[r2SCAN meta-GGA] SrSc4Ru4 in P4/nmm: atomic volume = 20.0 Å³/atom
[r2SCAN meta-GGA] Mg2Al4C4H in P3m1, ISPIN = 1: atomic volume = 10.9 Å³/atom